Calculated properties

Q: What does LDA against the same structure give for NbIrGe in Pnma (compare: structure)?
A: The ΔE (LDA) relative to the lower-lying structure reported for this attempt is 35 meV/atom.

Q: What does LDA against the same structure give for HfIrSn in No. 189 (compare: structure)?
A: The ΔE (LDA) relative to the lower-lying structure reported for this attempt is -10 meV/atom.

Task: estimate the LDA against the same structure result for LaNiIn in P-62m (compare: structure).
Answer: ΔE (LDA) relative to the lower-lying structure reported for this attempt 31 meV/atom

Q: What does LDA against the same structure give for CrVO4-type aluminum phosphate (compare: structure)?
A: The ΔE (LDA) relative to the lower-lying structure reported for this attempt is 2 meV/atom.